Calculated properties

Formula	Case	Theory	Remark	log10 k_eff (s⁻¹) per molecule at 100 Pa co-reactant pressure and 200 °C	log10 k_eff (s⁻¹) per molecule at 100 Pa co-reactant pressure and 300 °C	log10 k_eff (s⁻¹) per molecule at 100 Pa co-reactant pressure and 400 °C
gas-phase reaction Zr(NEtMe)4 + H2O → Zr(NEtMe)3(OH) + HNEtMe	-	transition-state theory on r2SCAN-D4//PBE0-D3(BJ)	not checked against measurements; the reactants first form a complex; the barrier from the reactants' complex may be much higher	5.2	4.6	4.2
the gas-phase reaction MoOBr4 + SiH4 → Mo(O)HBr3 + SiH3Br	-	transition-state theory on ωB97M(2)//PBE0-D3(BJ)	not checked against measurements	-6.5	-4.9	-3.8
gas-phase reaction Ag(iPr-amd) + H2O → Ag(OH) + HiPr-amd	iPr-amd: N,N'-diisopropylacetamidinato	transition-state theory on r2SCAN-D4//PBE0-D3(BJ)	not checked against measurements; the saddle lies below the separated products; the reactants first form a complex; the barrier from the reactants' complex may be much higher	2.1	3.1	3.9
the gas-phase reaction Cr(hfac)3 + H2O → Cr(OH)(hfac)2 + Hhfac	hfac: hexafluoroacetylacetonato	transition-state theory on PBE0-D3(BJ)	not checked against measurements; the saddle lies below the separated products; the barrier from the reactants' complex may be much higher	-8.2	-6.3	-4.9
gas-phase reaction P(OEt)3 + H2O → P(OH)(OEt)2 + EtOH	-	transition-state theory on CCSD(T)//PBE0-D3(BJ)	not checked against measurements; the barrier from the reactants' complex may be much higher	-16.4	-13.2	-10.9
gas-phase reaction MoCl4 + H2 → MoHCl3 + HCl	-	transition-state theory on ωB97M-V//PBE0-D3(BJ)	not checked against measurements; oxidative addition wasn't searched	-9.7	-7.1	-5.3
gas-phase reaction SbI3 + H2O → SbI2(OH) + HI	-	transition-state theory on PBE0-D3(BJ)	not checked against measurements; the saddle lies below the separated products; the barrier from the reactants' complex may be much higher	-4.2	-2.9	-2.0
gas-phase reaction Si(NMe2)4 + HF → SiF(NMe2)3 + HNMe2	-	transition-state theory on ωB97M(2)//PBE0-D3(BJ)	not checked against measurements; the barrier from the reactants' complex may be much higher	-1.3	-0.7	-0.2